C4H20Cl6Ir2O6 (P-1) | r²SCAN+D3(BJ)-ATM (remark: doubtful) | hole mass (harmonic mean over directions) 8.346 m_e
Li5PS4Cl2 (Amm2), -4.5% uniaxial strain along [010] | DFT-LDA | hole mass (harmonic mean over directions) 1.039 m_e